- cubic ordered InSb0.875As0.125 (space group F-43m, no. 216): r2SCAN (remark: without scattering by electrons; metallic, and in good metals electrons carry most of the heat; the lattice part leaves out scattering by electrons, so may be too high) aa component of the lattice thermal conductivity tensor at 300 K (BTE with r2SCAN force constants) 12.25 W/(m K), b-axis lattice thermal conductivity at 300 K from the Boltzmann transport equation with r2SCAN 12.25 W/(m K), κ_L along c at 300 K (r2SCAN-BTE) 12.25 W/(m K), isotopically pure average lattice thermal conductivity at 300 K (r2SCAN, BTE) 12.33 W/(m K), r2SCAN-BTE phonon thermal conductivity at 300 K, maximised over all directions 12.25 W/(m K)
- YIn3N4 (space group Cm): r2SCAN aa component of the lattice thermal conductivity tensor at 300 K (BTE with r2SCAN force constants) 43.37 W/(m K), b-axis lattice thermal conductivity at 300 K from the Boltzmann transport equation with r2SCAN 52.50 W/(m K), κ_L along c at 300 K (r2SCAN-BTE) 38.65 W/(m K), phonon MFP at 50% of cumulative κ_L at 300 K from the Boltzmann transport equation with r2SCAN 99.9 nm, isotopically pure average lattice thermal conductivity at 300 K (r2SCAN, BTE) 44.66 W/(m K), four-phonon scattering rate of heat-carrying phonons normalized to their total rate at 300 K (Boltzmann equation, r2SCAN functional) 6.0 %
- tetragonal ZnIn2SnP4 (zinc indium tin phosphide) (space group I-42m, no. 121): r2SCAN aa component of the lattice thermal conductivity tensor at 300 K (BTE with r2SCAN force constants) 38.19 W/(m K), b-axis lattice thermal conductivity at 300 K from the Boltzmann transport equation with r2SCAN 38.19 W/(m K), κ_L along c at 300 K (r2SCAN-BTE) 39.03 W/(m K), phonon MFP at 50% of cumulative κ_L at 300 K from the Boltzmann transport equation with r2SCAN 436.9 nm, isotopically pure average lattice thermal conductivity at 300 K (r2SCAN, BTE) 40.93 W/(m K), four-phonon scattering rate of heat-carrying phonons normalized to their total rate at 300 K (Boltzmann equation, r2SCAN functional) 19.6 %
- cubic germanium(IV) selenide (space group Fd-3m, no. 227): r2SCAN (remark: without scattering by electrons) aa component of the lattice thermal conductivity tensor at 300 K (BTE with r2SCAN force constants) 2.26 W/(m K), b-axis lattice thermal conductivity at 300 K from the Boltzmann transport equation with r2SCAN 2.26 W/(m K), κ_L along c at 300 K (r2SCAN-BTE) 2.26 W/(m K), isotopically pure average lattice thermal conductivity at 300 K (r2SCAN, BTE) 2.28 W/(m K), r2SCAN-BTE phonon thermal conductivity at 300 K, maximised over all directions 2.26 W/(m K)
- orthorhombic Zr3MoN6 (zirconium molybdenum nitride) (space group Cmc2_1, no. 36): r2SCAN aa component of the lattice thermal conductivity tensor at 300 K (BTE with r2SCAN force constants) 7.51 W/(m K), b-axis lattice thermal conductivity at 300 K from the Boltzmann transport equation with r2SCAN 5.02 W/(m K), κ_L along c at 300 K (r2SCAN-BTE) 7.83 W/(m K), phonon MFP at 50% of cumulative κ_L at 300 K from the Boltzmann transport equation with r2SCAN 42.8 nm, isotopically pure average lattice thermal conductivity at 300 K (r2SCAN, BTE) 6.86 W/(m K), four-phonon scattering rate of heat-carrying phonons normalized to their total rate at 300 K (Boltzmann equation, r2SCAN functional) 3.2 %
- rhombohedral Li4BaP2 (lithium barium phosphide) (space group R-3m, no. 166): r2SCAN aa component of the lattice thermal conductivity tensor at 300 K (BTE with r2SCAN force constants) 3.39 W/(m K), b-axis lattice thermal conductivity at 300 K from the Boltzmann transport equation with r2SCAN 3.39 W/(m K), κ_L along c at 300 K (r2SCAN-BTE) 2.62 W/(m K), phonon MFP at 50% of cumulative κ_L at 300 K from the Boltzmann transport equation with r2SCAN 26.6 nm, isotopically pure average lattice thermal conductivity at 300 K (r2SCAN, BTE) 3.18 W/(m K), four-phonon scattering rate of heat-carrying phonons normalized to their total rate at 300 K (Boltzmann equation, r2SCAN functional) 6.9 %
- TbMoO4F (space group P21/c): r2SCAN aa component of the lattice thermal conductivity tensor at 300 K (BTE with r2SCAN force constants) 2.56 W/(m K), b-axis lattice thermal conductivity at 300 K from the Boltzmann transport equation with r2SCAN 2.10 W/(m K), κ_L along c at 300 K (r2SCAN-BTE) 2.88 W/(m K), phonon MFP at 50% of cumulative κ_L at 300 K from the Boltzmann transport equation with r2SCAN 25.1 nm, isotopically pure average lattice thermal conductivity at 300 K (r2SCAN, BTE) 2.50 W/(m K), four-phonon scattering rate of heat-carrying phonons normalized to their total rate at 300 K (Boltzmann equation, r2SCAN functional) 16.6 %
- monoclinic Ba2Cu2ThTe5 (barium copper thorium telluride) (space group C2/m, no. 12): r2SCAN+rVV10 aa component of the lattice thermal conductivity tensor at 300 K (BTE with r2SCAN force constants) 1.15 W/(m K), b-axis lattice thermal conductivity at 300 K from the Boltzmann transport equation with r2SCAN 2.06 W/(m K), κ_L along c at 300 K (r2SCAN-BTE) 1.03 W/(m K), phonon MFP at 50% of cumulative κ_L at 300 K from the Boltzmann transport equation with r2SCAN 23.1 nm, isotopically pure average lattice thermal conductivity at 300 K (r2SCAN, BTE) 1.42 W/(m K), four-phonon scattering rate of heat-carrying phonons normalized to their total rate at 300 K (Boltzmann equation, r2SCAN functional) 8.8 %